First-principles data

Within r2SCAN+rVV10, CoSc3C4 in Immm is found to have a mass density of 4.57 g cm⁻³, a formation energy with respect to competing phases of -57 meV atom⁻¹, a cohesion energy of 6.62 eV/atom and a density of states at the Fermi energy of 0.26 per eV per atom.